DFT results

C on Si's site near the interface of SiO2 on Si3N4, 1.8 Å into the amorphous SiO2 from interface 2, at a site bonded to 1 N + 3 O, Fermi level at the VBM of amorphous Si3N4, against graphite and Si / r2SCAN meta-GGA (remark: one site in one model; includes a wider rearrangement of the stack; not checked against measurements) / formation energy, charge state 0 3.91 eV